Computed values

In2AuCuTe4 (I-4)
functional: PBEsol
bulk modulus K: 51 GPa